Computed values

* amorphous In-Zn oxide (In:Zn = 1:1), Zn atom (bonded to 3 O; to 4 O without the defect; 1.97 Å from the defect) at an O vacancy with one H 2.3 Å away (charge -1; as H on metal; the missing O was bonded to 1 In and 3 Zn; the metals nearest to the vacant site are In at 1.9 Å, Zn at 2.0 Å, Zn at 2.2 Å, Zn at 2.2 Å and In at 3.0 Å): r2SCAN (remark: not checked against measurements; a learned potential made the glass; it may ionize in a larger cell; metals trap two of the electrons, and in HSE06 such forms are almost never as stable as charge +1; without the cell's charged background, about 0.2 eV higher per unit of positive charge; with the core hole its sign may differ) initial-state zinc 1s core-electron binding energy minus its mean value in the film without defects 0.59 eV, Zn 1s binding energy shift in the initial-state approximation, relative to the same atom without the defect 0.70 eV
* amorphous In-Zn-O with In:Zn = 1:5, Zn atom (bonded to 4 O; 3.90 Å from the defect) at an O vacancy holding one H (charge -1; as H on metal; the missing O was bonded to 1 In and 3 Zn; nearest metals Zn at 1.6 Å, Zn at 1.9 Å, In at 2.1 Å, Zn at 2.5 Å and Zn at 3.1 Å): r2SCAN (remark: not checked against measurements; a learned potential made the glass; it may ionize in a larger cell; metals trap two of the electrons, and in HSE06 such forms are almost never as stable as charge +1; without the cell's charged background, about 0.2 eV higher per unit of positive charge; with the core hole its sign may differ) initial-state zinc 1s core-electron binding energy minus its mean value in the film without defects 0.22 eV, Zn 1s binding energy shift in the initial-state approximation, relative to the same atom without the defect -0.10 eV
* amorphous phase of In-Ga-Zn-O with 3:2:1 cation stoichiometry, Zn atom (bonded to 3 O; to 4 O without the defect; 2.63 Å from the defect) at an O vacancy (charge +2; the missing O was bonded to 1 Ga and 3 Zn; nearest metals Zn at 2.4 Å, Zn at 2.5 Å, Zn at 2.6 Å, Ga at 2.7 Å and In at 3.1 Å): r2SCAN (remark: not checked against measurements; a learned potential made the glass; without the cell's charged background, about 0.2 eV higher per unit of positive charge; with the core hole its sign may differ) initial-state zinc 1s core-electron binding energy minus its mean value in the film without defects 0.44 eV, Zn 1s binding energy shift in the initial-state approximation, relative to the same atom without the defect 0.77 eV
* amorphous Ga-Zn oxide (Ga:Zn = 2:1), Zn atom (bonded to 4 O; 3.30 Å from the defect) at an O vacancy holding two H (charge 0; as two H on metals; the missing O was bonded to 2 Ga and 1 Zn; nearest metals Ga at 2.0 Å, Zn at 2.0 Å, Ga at 2.3 Å, Ga at 3.2 Å and Ga at 3.2 Å): r2SCAN (remark: not checked against measurements; a learned potential made the glass; with the core hole its sign may differ) initial-state zinc 1s core-electron binding energy minus its mean value in the film without defects 0.05 eV, Zn 1s binding energy shift in the initial-state approximation, relative to the same atom without the defect 0.01 eV
* amorphous In-Zn-O with In:Zn = 1:3, Zn atom (neighbours O at 1.91, 2.00, 2.07 and 2.41 Å; H at 1.65 Å; nearest metal Zn at 2.86 Å; 1.65 Å from the defect) at an O vacancy with one H 3.7 Å away (charge -1; as H on metal; the missing O was bonded to 4 Zn; the metals nearest to the vacant site are Zn at 1.3 Å, Zn at 1.7 Å, Zn at 1.7 Å, Zn at 2.8 Å and In at 3.3 Å): r2SCAN (remark: not checked against measurements; a learned potential made the glass; it may ionize in a larger cell; metals trap two of the electrons, and in HSE06 such forms are almost never as stable as charge +1; includes a lasting rearrangement of the glass; without the cell's charged background, about 0.2 eV higher per unit of positive charge; with the core hole its sign may differ) initial-state zinc 1s core-electron binding energy minus its mean value in the film without defects 0.12 eV, Zn 1s binding energy shift in the initial-state approximation, relative to the same atom without the defect 0.49 eV
* amorphous InGaZnO4 of low density (4.75 g/cm³), Zn atom (bonded to 4 O; 3.14 Å from the defect) at an O vacancy (charge 0; the missing O was bonded to 2 In and 1 Ga; nearest metals Ga at 1.4 Å, In at 2.0 Å, In at 2.0 Å, Ga at 3.1 Å and Zn at 3.1 Å): r2SCAN (remark: not checked against measurements; a learned potential made the glass; with the core hole its sign may differ) initial-state zinc 1s core-electron binding energy minus its mean value in the film without defects -0.45 eV, Zn 1s binding energy shift in the initial-state approximation, relative to the same atom without the defect 0.19 eV
* amorphous Ga-Zn-O with Ga:Zn = 1:5, Zn atom (with a share of the trapped electrons; neighbours O at 1.95, 2.10 and 2.12 Å; nearest metal Zn at 2.51 Å; 2.79 Å from the defect) at interstitial H (charge -1; as a hydroxyl; nearest metals Zn at 2.4 Å, Zn at 2.4 Å, Zn at 2.5 Å, Ga at 2.6 Å and Zn at 2.8 Å): r2SCAN (remark: not checked against measurements; a learned potential made the glass; metals trap two of the electrons, and in HSE06 such forms are almost never as stable as charge +1; without the cell's charged background, about 0.2 eV higher per unit of positive charge; with the core hole its sign may differ) initial-state zinc 1s core-electron binding energy minus its mean value in the film without defects 0.59 eV, Zn 1s binding energy shift in the initial-state approximation, relative to the same atom without the defect 0.75 eV